SCAN+rVV10 predicts that TiSn2Se6 (space group C2/m) has an average volume per atom of 25 Å^3/atom.